DFT results

KYHf2O6 (potassium yttrium hafnium oxide) (No. 123); DFT (PBEsol) (remark: doubtful); directional harmonic mean hole mass ⟨1/mh*⟩⁻¹: 1.245 mₑ